| compound | system | method | remark | result |
|---|---|---|---|---|
| a shorted capacitor of wurtzite Al0.67Sc0.33N (0001) between Pt(111) electrodes | 8 cation planes thick, ordered alloy with zigzag chains of the rarer cation, at -2% biaxial strain, fcc Pt strained to fit the film, abrupt single-domain model | HSE06 band edges on the r2SCAN+rVV10 line-up | this method missed its lab check | electron barrier Φ_e at the interface with negative bound polarization charge 2.41 eV; electron injection barrier at the electrode to which the polarization points 2.82 eV; Φ_p (P pointing away from the interface) 2.14 eV; E_F − E_V at the interface that the polarisation points towards 1.73 eV |
| a shorted capacitor of tetragonal (P4mm) BaTiO3 (001) between Co-ended CoAl(001) electrodes | 17 cation planes thick, ending in BaO, CsCl-type CoAl strained to fit the film, abrupt single-domain model | r2SCAN+rVV10 | the same calculation in HSE06 missed its lab check; sensitive to spin; carriers spilled into the film in r2SCAN+rVV10, so barriers and fields reflect a pinned band edge, not the interface | electron barrier Φ_e at the interface with negative bound polarization charge 0.55 eV; electron injection barrier at the electrode to which the polarization points -0.22 eV; Φ_p (P pointing away from the interface) 1.66 eV; E_F − E_V at the interface that the polarisation points towards 2.43 eV |
| (0001)-oriented wurtzite Al0.67Sc0.33N between shorted (111)-oriented aluminum electrodes | 8 cation planes thick, ordered alloy with zigzag chains of the rarer cation, fcc Al strained to fit the film, abrupt single-domain model, with 1/3 F added for each outermost cation at its top interface, polarized away from the top interface | TASK on r2SCAN+rVV10 geometries | the same calculation in HSE06 missed its lab check; an electrode reconstructed | electron barrier Φ_e at the interface with negative bound polarization charge 2.15 eV; electron injection barrier at the electrode to which the polarization points 1.40 eV; Φ_p (P pointing away from the interface) 1.62 eV; E_F − E_V at the interface that the polarisation points towards 2.37 eV |
| MFM capacitor at V = 0 (film: Pca21 Hf0.5Zr0.5O2 (111), both electrodes: Ti (0001)) | t_FE = 6 cation layers, ordered cations, hcp-Ti strained to the FE lattice, abrupt monodomain model, P vs. cubic fluorite | TASK on r2SCAN+rVV10 geometries | the same calculation in HSE06 missed its lab check; the electrode is strained by up to 7.9%; an electrode reconstructed | electron barrier Φ_e at the interface with negative bound polarization charge 1.23 eV; electron injection barrier at the electrode to which the polarization points 1.41 eV; Φ_p (P pointing away from the interface) 4.07 eV; E_F − E_V at the interface that the polarisation points towards 3.89 eV |
| MFM capacitor at V = 0 (film: Pca21 Hf0.5Zr0.5O2 (001), both electrodes: Mo (111)) | 8 cation layers thick, ordered alloy, bcc Mo strained to match the film, abrupt interfaces, single domain, polarization referenced to cubic fluorite | HSE06 band edges on the r2SCAN+rVV10 line-up | this method missed its lab check; the electrode is strained by up to 6.3%; an electrode reconstructed | electron barrier Φ_e at the interface with negative bound polarization charge 1.82 eV; electron injection barrier at the electrode to which the polarization points 2.61 eV; Φ_p (P pointing away from the interface) 3.96 eV; E_F − E_V at the interface that the polarisation points towards 3.18 eV |
| a shorted capacitor of polar (Pca21) Hf0.5Zr0.5O2 (111) between Pt(111) electrodes | 6 cation planes thick, ordered alloy, fcc Pt strained to fit the film, abrupt single-domain model, polarization counted from cubic fluorite | PBEsol on r2SCAN+rVV10 geometries | the same calculation in HSE06 missed its lab check; an electrode reconstructed | electron barrier Φ_e at the interface with negative bound polarization charge 2.09 eV; electron injection barrier at the electrode to which the polarization points 2.10 eV; Φ_p (P pointing away from the interface) 1.92 eV; E_F − E_V at the interface that the polarisation points towards 1.91 eV |
| a shorted capacitor of polar (Pca21) Hf0.5Zr0.5O2 (001) between Ni(110) electrodes | 8 cation planes thick, ordered alloy, fcc Ni strained to fit the film, abrupt single-domain model, polarization counted from cubic fluorite | PBEsol on r2SCAN+rVV10 geometries | the same calculation in HSE06 missed its lab check | electron barrier Φ_e at the interface with negative bound polarization charge 1.67 eV; electron injection barrier at the electrode to which the polarization points 2.19 eV; Φ_p (P pointing away from the interface) 2.39 eV; E_F − E_V at the interface that the polarisation points towards 1.87 eV |
| MFM capacitor at V = 0 (film: Pca21 Hf0.5Zr0.5O2 (111), both electrodes: Ru (0001)) | 6 cation planes thick, ordered alloy, hcp Ru strained to fit the film, abrupt single-domain model, polarization counted from cubic fluorite, with 1/4 O removed for each outermost cation at its top interface, polarized toward the top interface | RPBE on r2SCAN+rVV10 geometries | the same calculation in HSE06 missed its lab check | electron barrier Φ_e at the interface with negative bound polarization charge 1.60 eV; electron injection barrier at the electrode to which the polarization points 1.67 eV; Φ_p (P pointing away from the interface) 2.53 eV; E_F − E_V at the interface that the polarisation points towards 2.46 eV |
| WZ Al0.67Sc0.33N(0001) between (0001)-oriented rhenium plates with no voltage across them | 8 cation layers thick, ordered alloy with zigzag minority-cation chains, hcp Re strained to match the film, single domain, abrupt interfaces | TASK on r2SCAN+rVV10 geometries | the same calculation in HSE06 missed its lab check | electron barrier Φ_e at the interface with negative bound polarization charge 1.58 eV; electron injection barrier at the electrode to which the polarization points 1.66 eV; Φ_p (P pointing away from the interface) 2.39 eV; E_F − E_V at the interface that the polarisation points towards 2.31 eV |
| a shorted capacitor of tetragonal (P4mm) KNbO3 (001) between Ni-ended NiAl(001) electrodes | 17 cation planes thick, ending in KO, CsCl-type NiAl strained to fit the film, abrupt single-domain model | LDA on r2SCAN+rVV10 geometries | the same calculation in HSE06 missed its lab check; a band edge is near the Fermi level in r2SCAN+rVV10, so carriers may spill into the film | electron barrier Φ_e at the interface with negative bound polarization charge 0.68 eV; electron injection barrier at the electrode to which the polarization points -0.06 eV; Φ_p (P pointing away from the interface) 0.84 eV; E_F − E_V at the interface that the polarisation points towards 1.57 eV |
| shorted capacitor of monoclinic (P21/c) ZrO2 (001) between Ti-ended TiN(111) electrodes | 8 cation planes thick, clamped to the polar phase's lattice, twofold axis a along the polar phase's long axis, rock-salt TiN strained to fit the film, abrupt single-domain model | PBEsol with a finer k-mesh on r2SCAN+rVV10 geometries | the same calculation in HSE06 missed its lab check | (φ_n,top + φ_n,bottom)/2 0.33 eV; p-type SBH (average of both contacts) 3.37 eV |
| a shorted capacitor of wurtzite Al0.67Sc0.33N (0001) between Mo(110) electrodes | 8 cation planes thick, ordered alloy with zigzag chains of the rarer cation, bcc Mo strained to fit the film, abrupt single-domain model, with 1 N added for each outermost cation at its top interface, polarized toward the top interface | LDA on r2SCAN+rVV10 geometries | the same calculation in HSE06 missed its lab check | electron barrier Φ_e at the interface with negative bound polarization charge 0.85 eV; electron injection barrier at the electrode to which the polarization points 1.72 eV; Φ_p (P pointing away from the interface) 2.02 eV; E_F − E_V at the interface that the polarisation points towards 1.15 eV |
| slab of Pca2_1 HfO2(001) in contact on both sides with the Si face of short-circuited NiSi2(001) electrodes | 8 cation layers thick, fluorite-type NiSi2 strained to match the film, abrupt interfaces, single domain, polarization relative to cubic fluorite | r2SCAN+rVV10 | the same calculation in HSE06 missed its lab check; the electrode is strained by up to 6.7%; an electrode reconstructed | electron barrier Φ_e at the interface with negative bound polarization charge 1.83 eV; electron injection barrier at the electrode to which the polarization points 1.53 eV; Φ_p (P pointing away from the interface) 3.11 eV; E_F − E_V at the interface that the polarisation points towards 3.40 eV |
| shorted FeCAP made of (001)-oriented Pca21 Hf0.5Zr0.5O2 and (111)-oriented, tantalum-terminated TaN electrodes | abrupt monodomain MFM stack, ordered alloy of 8 cation layers, rs-TaN strained to the ferroelectric's lattice, P with respect to cubic fluorite | LDA on r2SCAN+rVV10 geometries | the same calculation in HSE06 missed its lab check; an electrode reconstructed | electron barrier Φ_e at the interface with negative bound polarization charge 0.86 eV; electron injection barrier at the electrode to which the polarization points 1.43 eV; Φ_p (P pointing away from the interface) 3.15 eV; E_F − E_V at the interface that the polarisation points towards 2.58 eV |
| a shorted capacitor of wurtzite Al0.67Sc0.33N (0001) between Rh(111) electrodes | 8 cation planes thick, ordered alloy with zigzag chains of the rarer cation, fcc Rh strained to fit the film, abrupt single-domain model | r2SCAN+rVV10 | the same calculation in HSE06 missed its lab check | electron barrier Φ_e at the interface with negative bound polarization charge 1.77 eV; electron injection barrier at the electrode to which the polarization points 1.83 eV; Φ_p (P pointing away from the interface) 1.53 eV; E_F − E_V at the interface that the polarisation points towards 1.47 eV |
| polar tetragonal (P4mm) BaTiO3(001) slab between the (001) faces of two short-circuited chromium electrodes | 16 cation planes thick, ending in TiO2 below and BaO above, bcc Cr strained to fit the film, single domain, polarized away from the top interface | LDA on r2SCAN+rVV10 geometries | the same calculation in HSE06 missed its lab check; an interface reacted; carriers spilled into the film in r2SCAN+rVV10, so barriers and fields reflect a pinned band edge, not the interface | electron barrier Φ_e at the interface with negative bound polarization charge -0.47 eV; electron injection barrier at the electrode to which the polarization points -0.02 eV; Φ_p (P pointing away from the interface) 2.26 eV; E_F − E_V at the interface that the polarisation points towards 1.81 eV |
| short-circuited HfN(111)/Al0.67Sc0.33N(0001)/HfN(111) capacitor with a wurtzite film and N-terminated electrodes | 8-cation-layer film, minority cations ordered in zigzag chains, NaCl-type HfN electrodes strained to the film's lattice, monodomain, sharp interfaces | LDA on r2SCAN+rVV10 geometries | the same calculation in HSE06 missed its lab check; an electrode reconstructed | electron barrier Φ_e at the interface with negative bound polarization charge 1.59 eV; electron injection barrier at the electrode to which the polarization points 0.88 eV; Φ_p (P pointing away from the interface) 1.00 eV; E_F − E_V at the interface that the polarisation points towards 1.71 eV |
| a shorted capacitor of polar (Pca21) Hf0.5Zr0.5O2 (001) between VO2-ended SrVO3(001) electrodes | 8 cation planes thick, ordered alloy, cubic perovskite SrVO3 strained to fit the film, abrupt single-domain model, polarization counted from cubic fluorite | RPBE on r2SCAN+rVV10 geometries | the same calculation in HSE06 missed its lab check; the electrode is strained by up to 6.8%; an electrode reconstructed; sensitive to spin | electron barrier Φ_e at the interface with negative bound polarization charge 2.39 eV; electron injection barrier at the electrode to which the polarization points 2.47 eV; Φ_p (P pointing away from the interface) 1.76 eV; E_F − E_V at the interface that the polarisation points towards 1.69 eV |
| short-circuited NbN(111)/Zn0.67Mg0.33O(0001)/NbN(111) capacitor with a wurtzite film and Nb-terminated electrodes | film thickness 8 cation layers, ordered zigzag chains of the minor cation, B1-NbN constrained to the film's in-plane lattice, one domain | PBEsol with a finer k-mesh on r2SCAN+rVV10 geometries | the same calculation in HSE06 missed its lab check; an interface reacted; carriers spilled into the film in r2SCAN+rVV10, so barriers and fields reflect a pinned band edge, not the interface | electron barrier Φ_e at the interface with negative bound polarization charge -0.21 eV; electron injection barrier at the electrode to which the polarization points -0.83 eV; Φ_p (P pointing away from the interface) 1.85 eV; E_F − E_V at the interface that the polarisation points towards 2.48 eV |
| WZ AlN(0001) between (0001)-oriented ruthenium plates with no voltage across them | 10 cation planes thick, hcp Ru strained to fit the film, abrupt single-domain model | r2SCAN+rVV10 | the same calculation in HSE06 missed its lab check; sensitive to the k-mesh | electron barrier Φ_e at the interface with negative bound polarization charge 3.03 eV; electron injection barrier at the electrode to which the polarization points 3.20 eV; Φ_p (P pointing away from the interface) 1.90 eV; E_F − E_V at the interface that the polarisation points towards 1.72 eV |
| t-BaTiO3(001) (space group P4mm) between TiN(001) electrodes in short circuit | 17 cation planes thick, ending in BaO, rock-salt TiN strained to fit the film, abrupt single-domain model | HSE06 band edges on the r2SCAN+rVV10 line-up | this method missed its lab check; the electrode is strained by up to 6.1%; carriers spilled into the film in r2SCAN+rVV10, so barriers and fields reflect a pinned band edge, not the interface | electron barrier Φ_e at the interface with negative bound polarization charge -0.07 eV; electron injection barrier at the electrode to which the polarization points 0.40 eV; Φ_p (P pointing away from the interface) 3.41 eV; E_F − E_V at the interface that the polarisation points towards 2.94 eV |
| short-circuited IrO2(100)/AlN(0001)/IrO2(100) capacitor with a wurtzite film and O-terminated electrodes | single polar domain, 8 cation layers thick, IrO2 (rutile structure) strained to the film's in-plane lattice | spin-polarized r2SCAN+rVV10 on geometries relaxed without spin | the same calculation in HSE06 missed its lab check; an electrode reconstructed; an interface reacted | electron barrier Φ_e at the interface with negative bound polarization charge 3.60 eV; electron injection barrier at the electrode to which the polarization points 3.29 eV; Φ_p (P pointing away from the interface) 1.32 eV; E_F − E_V at the interface that the polarisation points towards 1.63 eV |
| a shorted capacitor of polar (Pca21) Hf0.5Zr0.5O2 (001) between Hf-ended HfN(111) electrodes | 8 cation planes thick, ordered alloy, rock-salt HfN strained to fit the film, abrupt single-domain model, polarization counted from cubic fluorite | PBEsol on r2SCAN+rVV10 geometries | the same calculation in HSE06 missed its lab check; the electrode is strained by up to 5.3%; the film became distorted at an interface | electron barrier Φ_e at the interface with negative bound polarization charge 0.73 eV; electron injection barrier at the electrode to which the polarization points 0.44 eV; Φ_p (P pointing away from the interface) 3.28 eV; E_F − E_V at the interface that the polarisation points towards 3.57 eV |
| MFM capacitor at V = 0 (film: Pca21 Hf0.5Zr0.5O2 (001), both electrodes: W (110)) | 8 cation planes thick, ordered alloy, bcc W strained to fit the film, single domain, polarization counted from cubic fluorite, with Si in place of all the outermost cations at its top interface, polarized toward the top interface | TASK on r2SCAN+rVV10 geometries | the same calculation in HSE06 missed its lab check | electron barrier Φ_e at the interface with negative bound polarization charge 1.84 eV; electron injection barrier at the electrode to which the polarization points 1.51 eV; Φ_p (P pointing away from the interface) 3.51 eV; E_F − E_V at the interface that the polarisation points towards 3.84 eV |